Calculations on the dissociation step [Ru(C<sub>2</sub>H<sub>4</sub>NO<sub>2</sub>)<sub>2</sub>(H<sub>2</sub>O)<sub>2</sub>]⁺ = [Ru(C<sub>2</sub>H<sub>4</sub>NO<sub>2</sub>)<sub>2</sub>(OH)(H<sub>2</sub>O)] + H⁺ (aqueous) (ligand, in any protonation state: glycinate) with r2SCAN-D4/SMD//B3LYP-D4 with 12 explicit outer waters (remark: the same calculation in ωB97M-V/SMD missed its lab check; the method's mean absolute error on like measurements is 2.6 log units) yield a −log K<sub>a</sub> at 25 °C of 3.1.
Calculations on the aqueous equilibrium [Ca(C6H6O7)(H2O)5] ⇌ [Ca(C6H5O7)(H2O)5]⁻ + H⁺ (ligand, in any protonation state: citrate) with PBE0-D3(BJ)/SMD//B3LYP-D4 with no outer waters and a literature proton hydration energy (remark: the same calculation in ωB97M-V/SMD missed its lab check; the method's mean absolute error on like measurements is 4.1 log units) yield a −log K<sub>a</sub> at 25 °C of 8.6.
Calculations on the deprotonation of [Cu(CH<sub>2</sub>N<sub>5</sub>)<sub>2</sub>(H<sub>2</sub>O)<sub>3</sub>] to [Cu(CH<sub>2</sub>N<sub>5</sub>)<sub>2</sub>(OH)(H<sub>2</sub>O)<sub>2</sub>]⁻ and H⁺ in aqueous solution (ligand, in any protonation state: 5-aminotetrazolate) with PBE0-D3(BJ)/SMD//B3LYP-D4 with no outer waters and a literature proton hydration energy (remark: the same calculation in ωB97M-V/SMD missed its lab check; the method's mean absolute error on like measurements is 4.1 log units) yield a −log K<sub>a</sub> at 25 °C of 9.1.
With r2SCAN-D4/SMD//B3LYP-D4 with no outer waters and a literature proton hydration energy, we obtain for the dissociation of [Pb(HSO<sub>4</sub>)(H<sub>2</sub>O)<sub>5</sub>]⁺ into [Pb(SO<sub>4</sub>)(H<sub>2</sub>O)<sub>3</sub>], 2 H<sub>2</sub>O and H⁺ in aqueous solution (ligand, in any protonation state: sulfate) (remark: the same calculation in ωB97M-V/SMD missed its lab check; the method's mean absolute error on like measurements is 4.0 log units) a −log K<sub>a</sub> at 25 °C of -3.3.
Calculations on the conversion of [Cd(C<sub>2</sub>O<sub>4</sub>)(H<sub>2</sub>O)<sub>4</sub>] to [Cd(C<sub>2</sub>O<sub>4</sub>)(OH)(H<sub>2</sub>O)<sub>2</sub>]⁻ in water by H⁺ dissociation coupled with H<sub>2</sub>O elimination (ligand, in any protonation state: oxalate) with PBE0-D3(BJ)/SMD//B3LYP-D4 with no outer waters and a literature proton hydration energy (remark: the same calculation in ωB97M-V/SMD missed its lab check; the method's mean absolute error on like measurements is 4.1 log units) yield a −log K<sub>a</sub> at 25 °C of 11.2.
With ωB97M-V/SMD//B3LYP-D4 with no outer waters and a literature proton hydration energy, we obtain for the aqueous equilibrium [Ce(C5H7O2)(H2O)6]³⁺ + H2O ⇌ [Ce(C5H7O2)(OH)(H2O)6]²⁺ + H⁺ (ligand, in any protonation state: acetylacetonate) (remark: this method missed its lab check; the method's mean absolute error on like measurements is 4.1 log units) a −log K<sub>a</sub> at 25 °C of -2.9 and a Δ<sub>r</sub>G° at 25 °C of -16.6 kJ mol⁻¹.
Calculations on the ionization equilibrium [Ta(HPO<sub>4</sub>)(OH)<sub>4</sub>(H<sub>2</sub>O)]⁻ ⇌ H⁺ + [TaO(HPO<sub>4</sub>)(OH)<sub>3</sub>(H<sub>2</sub>O)]²⁻ in water (ligand, in any protonation state: phosphate) with DLPNO-CCSD(T)/CBS//B3LYP-D4 plus ωB97M-V/SMD solvation with no outer waters and a literature proton hydration energy (remark: the same calculation in ωB97M-V/SMD missed its lab check; the method's mean absolute error on like measurements is 4.4 log units) yield a −log K<sub>a</sub> at 25 °C of 4.3.
Calculations on the conversion of aqueous [Cr(C<sub>2</sub>H<sub>8</sub>NO)(OH)(H<sub>2</sub>O)<sub>4</sub>]³⁺ into [Cr(C<sub>2</sub>H<sub>6</sub>NO)(H<sub>2</sub>O)<sub>4</sub>]²⁺, H<sub>2</sub>O and H⁺ (ligand, in any protonation state: ethanolamine) with PBE0-D3(BJ)/SMD//B3LYP-D4 with 12 explicit outer waters (remark: the same calculation in ωB97M-V/SMD missed its lab check; the method's mean absolute error on like measurements is 2.2 log units) yield a −log K<sub>a</sub> at 25 °C of -1.5.
Calculations on the ionization equilibrium [Sb(HO<sub>2</sub>)(OH)<sub>5</sub>]⁻ ⇌ H⁺ + [Sb(O<sub>2</sub>)(OH)<sub>5</sub>]²⁻ in water (ligand, in any protonation state: peroxide) with DLPNO-CCSD(T)/CBS//B3LYP-D4 plus ωB97M-V/SMD solvation with no outer waters and a literature proton hydration energy (remark: the same calculation in ωB97M-V/SMD missed its lab check; the method's mean absolute error on like measurements is 4.4 log units) yield a −log K<sub>a</sub> at 25 °C of 19.6.
With PBE0-D3(BJ)/SMD//B3LYP-D4 with no outer waters and a literature proton hydration energy, we obtain for the dissociation step [Au(C<sub>2</sub>H<sub>9</sub>N<sub>2</sub>)(OH)]⁺ = [Au(C<sub>2</sub>H<sub>8</sub>N<sub>2</sub>)(OH)] + H⁺ (aqueous) (ligand, in any protonation state: ethylenediamine) (remark: the same calculation in ωB97M-V/SMD missed its lab check; the method's mean absolute error on like measurements is 4.1 log units) a −log K<sub>a</sub> at 25 °C of 8.9.
With ωB97M-V/SMD//B3LYP-D4 with no outer waters and a literature proton hydration energy, we obtain for the aqueous equilibrium [Ce(C4H4O6)(H2O)6]⁺ ⇌ [Ce(C4H4O6)(OH)(H2O)5] + H⁺ (ligand, in any protonation state: L-tartrate) (remark: this method missed its lab check; the method's mean absolute error on like measurements is 4.1 log units) a −log K<sub>a</sub> at 25 °C of 10.2 and a Δ<sub>r</sub>G° at 25 °C of 58.4 kJ mol⁻¹.
With ωB97M-V/SMD//B3LYP-D4 with no outer waters and a literature proton hydration energy, we obtain for the deprotonation of [Zr(C<sub>2</sub>H<sub>3</sub>O<sub>2</sub>)<sub>2</sub>(OH)<sub>2</sub>(H<sub>2</sub>O)] to [Zr(C<sub>2</sub>H<sub>3</sub>O<sub>2</sub>)<sub>2</sub>(OH)<sub>3</sub>]⁻ and H⁺ in aqueous solution (ligand, in any protonation state: acetate) (remark: this method missed its lab check; the method's mean absolute error on like measurements is 4.1 log units) a −log K<sub>a</sub> at 25 °C of 4.6 and a Δ<sub>r</sub>G° at 25 °C of 26.5 kJ mol⁻¹.
Calculations on the aqueous equilibrium [La(C6H4O2)(H2O)7]⁺ ⇌ [La(C6H4O2)(OH)(H2O)4] + 2 H2O + H⁺ (ligand, in any protonation state: catecholate) with ωB97M-V/C-PCM//B3LYP-D4 with no outer waters and a literature proton hydration energy (remark: the same calculation in ωB97M-V/SMD missed its lab check) yield a −log K<sub>a</sub> at 25 °C of 12.5.
With ωB97M-V/SMD//B3LYP-D4 with no outer waters and a literature proton hydration energy, we obtain for the aqueous equilibrium [In(C10H13N2O8)(H2O)] + H2O ⇌ [In(C10H12N2O8)(H2O)2]⁻ + H⁺ (ligand, in any protonation state: ethylenediaminetetraacetate) (remark: this method missed its lab check; the method's mean absolute error on like measurements is 4.1 log units) a −log K<sub>a</sub> at 25 °C of 0.7 and a Δ<sub>r</sub>G° at 25 °C of 4.0 kJ mol⁻¹.
With ωB97M-V/C-PCM//B3LYP-D4 with no outer waters and a literature proton hydration energy, we obtain for the acid dissociation [Sn(C<sub>2</sub>H<sub>4</sub>O<sub>2</sub>)(OH)(H<sub>2</sub>O)<sub>2</sub>]⁺(aq) ⇌ [Sn(C<sub>2</sub>H<sub>3</sub>O<sub>2</sub>)(OH)(H<sub>2</sub>O)](aq) + H<sub>2</sub>O + H⁺(aq) (ligand, in any protonation state: acetate) (remark: the same calculation in ωB97M-V/SMD missed its lab check) a −log K<sub>a</sub> at 25 °C of -3.0.
Calculations on the aqueous equilibrium [Au(HSO4)(H2O)] ⇌ [Au(SO4)(H2O)]⁻ + H⁺ (ligand, in any protonation state: sulfate) with ωB97M-V/C-PCM//B3LYP-D4 with no outer waters and a literature proton hydration energy (remark: the same calculation in ωB97M-V/SMD missed its lab check) yield a −log K<sub>a</sub> at 25 °C of -1.8.
With r2SCAN-D4/SMD//B3LYP-D4 with no outer waters and a literature proton hydration energy, we obtain for the aqueous equilibrium [Mn(C3H2O4)(H2O)4] ⇌ [Mn(C3H2O4)(OH)(H2O)3]⁻ + H⁺ (ligand, in any protonation state: malonate) (remark: the same calculation in ωB97M-V/SMD missed its lab check; the method's mean absolute error on like measurements is 4.0 log units) a −log K<sub>a</sub> at 25 °C of 14.3.
With DLPNO-CCSD(T)/CBS//B3LYP-D4 plus ωB97M-V/SMD solvation with no outer waters and a literature proton hydration energy, we obtain for the deprotonation of [B(C<sub>2</sub>O<sub>4</sub>)(OH)(H<sub>2</sub>O)] to [B(C<sub>2</sub>O<sub>4</sub>)(OH)<sub>2</sub>]⁻ and H⁺ in aqueous solution (ligand, in any protonation state: oxalate) (remark: the same calculation in ωB97M-V/SMD missed its lab check; the method's mean absolute error on like measurements is 4.4 log units) a −log K<sub>a</sub> at 25 °C of -5.2.
With r2SCAN-D4/SMD//B3LYP-D4 with 12 explicit outer waters, we obtain for the aqueous equilibrium [Sr(C2H6O7P2)(H2O)5] + 2 H2O ⇌ [Sr(C2H5O7P2)(H2O)7]⁻ + H⁺ (ligand, in any protonation state: 1-hydroxyethane-1,1-diphosphonate) (remark: the same calculation in ωB97M-V/SMD missed its lab check; the method's mean absolute error on like measurements is 2.6 log units) a −log K<sub>a</sub> at 25 °C of 6.5.
Calculations on the dissociation step [Fe(CH<sub>3</sub>N<sub>5</sub>)<sub>2</sub>(OH)<sub>2</sub>(H<sub>2</sub>O)<sub>2</sub>]⁺ = [Fe(CH<sub>2</sub>N<sub>5</sub>)(CH<sub>3</sub>N<sub>5</sub>)(OH)<sub>2</sub>(H<sub>2</sub>O)<sub>2</sub>] + H⁺ (aqueous) (ligand, in any protonation state: 5-aminotetrazolate) with r2SCAN-D4/SMD//B3LYP-D4 with 12 explicit outer waters (remark: the same calculation in ωB97M-V/SMD missed its lab check; the method's mean absolute error on like measurements is 2.6 log units) yield a −log K<sub>a</sub> at 25 °C of 3.3.
Calculations on the reaction [As(HPO<sub>4</sub>)(OH)<sub>4</sub>]⁻(aq) ⇌ [AsO<sub>2</sub>(HPO<sub>4</sub>)(OH)]²⁻(aq) + H<sub>2</sub>O + H⁺(aq) (ligand, in any protonation state: phosphate) with ωB97M-V/SMD//B3LYP-D4 with 12 explicit outer waters plus a DLPNO-CCSD(T) correction found without them (remark: the same calculation in ωB97M-V/SMD missed its lab check; the method's mean absolute error on like measurements is 1.9 log units) yield a −log K<sub>a</sub> at 25 °C of -3.2.
With PBE0-D3(BJ)/SMD//B3LYP-D4 with no outer waters and a literature proton hydration energy, we obtain for the reaction [Cr(H<sub>3</sub>SiO<sub>4</sub>)(H<sub>2</sub>O)<sub>5</sub>]²⁺ ⇌ [Cr(H<sub>3</sub>SiO<sub>4</sub>)(OH)(H<sub>2</sub>O)<sub>4</sub>]⁺ + H⁺ in aqueous solution (ligand, in any protonation state: silicate) (remark: the same calculation in ωB97M-V/SMD missed its lab check; the method's mean absolute error on like measurements is 4.1 log units) a −log K<sub>a</sub> at 25 °C of 0.7.
With r2SCAN-D4/SMD//B3LYP-D4 with 12 explicit outer waters, we obtain for the aqueous equilibrium [Ga(C2H3N3)2(H2O)4]³⁺ ⇌ [Ga(C2H3N3)2(OH)(H2O)3]²⁺ + H⁺ (ligand, in any protonation state: 1,2,4-triazole) (remark: the same calculation in ωB97M-V/SMD missed its lab check; the method's mean absolute error on like measurements is 2.6 log units; a structure keeps a stray imaginary mode) a −log K<sub>a</sub> at 25 °C of -1.2.
With r2SCAN-D4/SMD//B3LYP-D4 with 12 explicit outer waters, we obtain for the aqueous-phase process [Ce(SO<sub>4</sub>)(H<sub>2</sub>O)<sub>7</sub>]²⁺ + H<sub>2</sub>O → [Ce(SO<sub>4</sub>)(OH)(H<sub>2</sub>O)<sub>7</sub>]⁺ + H⁺ (ligand, in any protonation state: sulfate) (remark: the same calculation in ωB97M-V/SMD missed its lab check; the method's mean absolute error on like measurements is 2.6 log units) a −log K<sub>a</sub> at 25 °C of -0.7.
With LC-ωPBE-D3(BJ)/SMD//B3LYP-D4 with no outer waters and a literature proton hydration energy, we obtain for the loss of H⁺ and H<sub>2</sub>O from [In(C<sub>2</sub>HO<sub>4</sub>)(H<sub>2</sub>O)<sub>5</sub>]²⁺ to give [In(C<sub>2</sub>O<sub>4</sub>)(H<sub>2</sub>O)<sub>4</sub>]⁺ in aqueous solution (ligand, in any protonation state: oxalate) (remark: the same calculation in ωB97M-V/SMD missed its lab check; the method's mean absolute error on like measurements is 4.1 log units) a −log K<sub>a</sub> at 25 °C of -5.1.
Calculations on the aqueous equilibrium [Hf(C3H2O4)(H2O)6]²⁺ ⇌ [Hf(C3H2O4)(OH)(H2O)5]⁺ + H⁺ (ligand, in any protonation state: malonate) with ωB97M-V/SMD//B3LYP-D4 with 12 explicit outer waters (remark: this method missed its lab check; the method's mean absolute error on like measurements is 1.6 log units) yield a −log K<sub>a</sub> at 25 °C of 3.1 and a Δ<sub>r</sub>G° at 25 °C of 17.5 kJ mol⁻¹.
With r2SCAN-D4/SMD//B3LYP-D4 with no outer waters and a literature proton hydration energy, we obtain for the dissociation step [Fe(C<sub>2</sub>H<sub>4</sub>NO<sub>2</sub>)(H<sub>2</sub>O)<sub>4</sub>]⁺ = [Fe(C<sub>2</sub>H<sub>4</sub>NO<sub>2</sub>)(OH)(H<sub>2</sub>O)<sub>3</sub>] + H⁺ (aqueous) (ligand, in any protonation state: glycinate) (remark: the same calculation in ωB97M-V/SMD missed its lab check; the method's mean absolute error on like measurements is 4.0 log units) a −log K<sub>a</sub> at 25 °C of 9.9.
Calculations on the acid dissociation [Mn(C<sub>5</sub>H<sub>7</sub>O<sub>2</sub>)(H<sub>2</sub>O)<sub>4</sub>]⁺(aq) ⇌ [Mn(C<sub>5</sub>H<sub>7</sub>O<sub>2</sub>)(OH)(H<sub>2</sub>O)<sub>2</sub>](aq) + H<sub>2</sub>O + H⁺(aq) (ligand, in any protonation state: acetylacetonate) with PBE0-D3(BJ)/SMD//B3LYP-D4 with no outer waters and a literature proton hydration energy (remark: the same calculation in ωB97M-V/SMD missed its lab check; the method's mean absolute error on like measurements is 4.1 log units) yield a −log K<sub>a</sub> at 25 °C of 13.1.
Calculations on the aqueous equilibrium [Cd(C2H8N2)(H2O)4]²⁺ ⇌ [Cd(C2H8N2)(OH)(H2O)2]⁺ + H2O + H⁺ (ligand, in any protonation state: ethylenediamine) with DLPNO-CCSD(T)/CBS//B3LYP-D4 plus ωB97M-V/SMD solvation with no outer waters and a literature proton hydration energy (remark: the same calculation in ωB97M-V/SMD missed its lab check; the method's mean absolute error on like measurements is 4.4 log units) yield a −log K<sub>a</sub> at 25 °C of 9.8.
Calculations on the reaction [Cr(CH<sub>3</sub>N<sub>5</sub>)(OH)(H<sub>2</sub>O)<sub>4</sub>]²⁺ ⇌ [Cr(CH<sub>3</sub>N<sub>5</sub>)(OH)<sub>2</sub>(H<sub>2</sub>O)<sub>3</sub>]⁺ + H⁺ in aqueous solution (ligand, in any protonation state: 5-aminotetrazolate) with PBE0-D3(BJ)/SMD//B3LYP-D4 with no outer waters and a literature proton hydration energy (remark: the same calculation in ωB97M-V/SMD missed its lab check; the method's mean absolute error on like measurements is 4.1 log units) yield a −log K<sub>a</sub> at 25 °C of 3.1.
With ωB97M-V/SMD//B3LYP-D4 with 12 explicit outer waters, we obtain for the deprotonation of [Mn(C<sub>6</sub>H<sub>4</sub>O<sub>2</sub>)(H<sub>2</sub>O)<sub>4</sub>] to [Mn(C<sub>6</sub>H<sub>4</sub>O<sub>2</sub>)(OH)(H<sub>2</sub>O)<sub>3</sub>]⁻ and H⁺ in aqueous solution (ligand, in any protonation state: catecholate) (remark: this method missed its lab check; the method's mean absolute error on like measurements is 1.6 log units) a −log K<sub>a</sub> at 25 °C of 10.6 and a Δ<sub>r</sub>G° at 25 °C of 60.4 kJ mol⁻¹.
Calculations on the acid dissociation equilibrium [Au(C<sub>2</sub>H<sub>3</sub>N<sub>3</sub>)(H<sub>2</sub>O)<sub>3</sub>]³⁺ ⇌ [Au(C<sub>2</sub>H<sub>3</sub>N<sub>3</sub>)(OH)(H<sub>2</sub>O)<sub>2</sub>]²⁺ + H⁺ in water (ligand, in any protonation state: 1,2,4-triazole) with ωB97M-V/SMD//B3LYP-D4 with 12 explicit outer waters plus a DLPNO-CCSD(T) correction found without them (remark: the same calculation in ωB97M-V/SMD missed its lab check; the method's mean absolute error on like measurements is 1.9 log units) yield a −log K<sub>a</sub> at 25 °C of -4.3.